DFT results

CsNaCd8Sb6 (Pmmm) was studied in MACE-MPA-0 (machine-learned potential), where its Voigt–Reuss–Hill shear modulus equals 3.25 GPa and its Young's modulus (Voigt–Reuss–Hill average) equals 9.26 GPa.